Simulation summary

1. WBeB [Pnma]: GGA-PBE net magnetic moment μ 0.00 μB per atom
2. SnCl2 [Pmn21]: a learned potential, which relaxed it where DFT didn't average atomic volume at the MLIP-relaxed geometry 25.36 Å3/atom, formation energy after relaxation with a machine-learned potential only -1.141 eV atom⁻¹, MLIP E_hull (MLIP-relaxed structure) 25 meV/atom
3. ZnAl₂SiP₄ [I4̄]: r²SCAN atomic volume 19.7 Å3/atom
4. Rb₂LiLuF₆ [R3̄m]: HSE atomic volume 16.6 Å3/atom
5. Na₃WN₃ [Aem2]: r²SCAN calculated smallest valence-to-conduction band separation at the same k-point 2.50 eV
6. Fe₂TaSi [Fm3̄m]: GGA-PBE D_calc 10.63 g/cc, formation energy with respect to competing phases 78 meV/atom, cohesive energy of the solid 6.05 eV atom⁻¹, total DOS at the Fermi energy 0.35 per eV per atom
7. Ti₂MnCo₃Sb₃ [Imm2]: GGA-PBE net magnetic moment μ 0.33 μB per atom
8. TlLuO₂ [P6₃/mmc]: r²SCANh calculated smallest valence-to-conduction band separation at the same k-point 2.19 eV, D_calc 10.65 g/cc
9. LiErS2 [P63/mmc]: HSE (remark: 4f levels left out) calculated bandgap 2.60 eV
10. GdPt2Cu3 [R3m]: r²SCAN+rVV10 atomic volume 15.2 Å3/atom
11. LiMoO₂ [R3̄m]: r²SCAN+U D_calc 5.53 g/cc, formation energy with respect to competing phases -38 meV/atom
12. LaRh₃Ga₂ [P6/mmm]: r²SCAN net magnetic moment μ 0.00 μB per atom